Computed values

PBE+D3(BJ) gives orthorhombic B2NSb (No. 38) a volumetric mass density of 4.828 g/cm³, an average nearest-neighbor distance of 1.632 Å, an a-axis length of 2.876 Å, a cell length b of 6.505 Å, a cell length c of 5.786 Å and a Sb-site bond length averaged over the 3 nearest neighbours of 2.150 Å.